First-principles data

Compound, Symmetry, System, Method, Remark, Result
one S-for-Al substitution 5.4 Å deep in Al3Ti(110) with Al termination, -, -, rev-vdW-DF2, this method missed its lab check on pure metals; not fully relaxed, "substitutional formation energy E_f (μ_S from gaseous H2S minus H2, μ_Al from bulk solid Al) -0.05 eV"
anatase titania, I41/amd, "complex of F incorporated on the O sublattice and Al incorporated on the Ti sublattice, q = 0", DFT (r2SCAN), such values missed their lab check, "initial-state O 1s core-level binding energy shift relative to the pristine crystal for an atom 2.0 Å from the defect center -0.21 eV; initial-state chemical shift of the O 1s binding energy with respect to the defect-free host, averaged over 2 atoms located 2.1 Å from the center of the defect -0.30 eV; initial-state O 1s core-level binding energy shift relative to the pristine crystal for an atom 2.2 Å from the defect center -0.32 eV; initial-state O 1s core-level binding energy shift relative to the pristine crystal for an atom 2.8 Å from the defect center -0.26 eV; initial-state O 1s core-level binding energy shift relative to the pristine crystal for an atom 3.4 Å from the defect center 0.12 eV; initial-state chemical shift of the O 1s binding energy with respect to the defect-free host, averaged over 2 atoms located 3.5 Å from the center of the defect 0.02 eV"
isolated neutral Be–Fe atom pair, -, lowest unrestricted SCF solution located, scalar-relativistic LDA, unlike r2SCAN's, number of unpaired electrons (n_α − n_β) at r = 0.8 Å 0.00
AlBrCl3(ads) → AlCl3(ads) + Br(ads) on Al-terminated Al3Ta(110), -, -, harmonic transition-state theory on rev-vdW-DF2, this method missed its lab check on barriers, "decadic logarithm of the forward rate coefficient in s⁻¹ at 200 °C 12.0; decadic logarithm of the forward rate coefficient in s⁻¹ at 300 °C 12.0; decadic logarithm of the forward rate coefficient in s⁻¹ at 400 °C 12.1; log10(k_rev/s⁻¹) at 300 °C, per site at unit coverages 9.3"
Ru(0001)-(2×2) with 0.25 ML of O in hcp sites, -, "C atom (in C2H6N; bonded to 3 H and N; C-N 1.46 Å) of the adsorbed product of the step Ti(NMe2)4 → Ti(NMe2)3* + NMe2*, coverage = 0.99/nm2", PBEsol ΔSCF on r2SCAN+rVV10 geometries, "its lab check passed, but had no case like this; the product may have lower forms", "C 1s core-level binding energy (CLBE, Fermi-level reference, aligned to one measured peak) 285.44 eV"
an isolated pair of neutral Na and Y atoms, -, "lowest electronic state found, head-on collision, by centre-of-mass energy", scalar-relativistic ωB97M-V, not checked against measurements, internuclear separation at closest approach for E = 1000 eV 0.4808 Å; internuclear separation at closest approach for E = 3000 eV 0.3134 Å
cristobalite-like germanium(IV) selenide, I-42d, Ti incorporated on the Ge sublattice, hybrid DFT (HSE06), this method missed its lab check on levels, "zero-phonon transition energy for hole capture by the q = -1 defect 1.53 eV; reorganisation energy λ for hole capture by a centre of charge -1 0.22 eV; ⟨ħω⟩ (h⁺ capture, initial q = -1) 30 meV; S (Huang–Rhys, lower bound) for h⁺ capture at q = -1 7.3; classical barrier height E_b for nonradiative h⁺ capture at q = -1 1.99 eV; emission maximum assuming radiative hole capture by a center of charge -1 1.31 eV"
gas-phase SiCl3⁺ formation via e⁻ + In(SiCl3)Cl2 → InCl2 + SiCl3⁺ + 2e⁻, -, -, PBE0-D3(BJ)//ωB97X-D3(BJ), not checked against measurements, thermochemical threshold at 0 K 10.38 eV
M-phase (P21/c) HfO2 (011) film with 7 layers of metal ions and vacuum on both sides, -, zero adsorbate coverage, one-shot HSE06 on r2SCAN+rVV10 orbitals and geometries, not checked against measurements, surface energy σ (mean of both faces) 1.8 J m-2; energy difference E − E_m (m: bulk monoclinic P21/c phase) 586.5 meV per cation
"intermediate in the aqueous cleavage of the Si-C bond of Si(OH)3-CH2OH (a cluster model of a low-k film, as made or after a plasma) by water", -, "3 further explicit waters, in pure water, associative path; at this point: adduct", B3LYP-D4/C-PCM, -, Si–C distance to the leaving group 1.908 Å
gas-phase reaction SiH2F2 → SiHF + HF, -, -, CCSD(T)//PBE0-D3(BJ), the same calculation in ωB97M-V missed its lab check on main-group barriers, "ΔH‡(298 K), single step 382.3 kJ/mol"
monoclinic ZrO2, P21/c, "vacancy of Zr, net spin 1 μB at charge -1 and 0 μB at charge -2, in a metastable form at charge -1", DFT (r2SCAN), one charge is never the lowest (negative U); such energies were too low in their lab check, "vertical PL energy, conduction band electron captured by the defect at q = -1 1.46 eV"